formula	space group	case	method	remark	result
ordered Ge0.5Si0.5O2(001) surface	#4	21.4 Å thick film	HSE06@PBE	-	ionization potential 9.51 eV
TiGeO4	Cmmm	-	LAK	doubtful: it includes the strain energy of another functional's geometry	formation energy per atom -2.62 eV atom⁻¹